{"formula": "amorphous InGaZnO4", "case": "Ga atom (bonded to 5 O; 3.99 Å from the defect) at interstitial H (charge -1; as H on metal; nearest metals Zn at 1.7 Å, In at 1.9 Å, Zn at 2.4 Å, In at 3.1 Å and Ga at 3.5 Å)", "xc": "r2SCAN", "remark": "not checked against measurements; a learned potential made the glass; usually not the lowest form at this charge; without the cell's charged background, about 0.2 eV higher per unit of positive charge; with the core hole its sign may differ", "initial-state Ga 1s binding-energy shift (relative to its element's mean in the defect-free film) [eV]": 0.06, "initial-state Ga 1s binding-energy shift (relative to the same atom without the defect) [eV]": -0.05}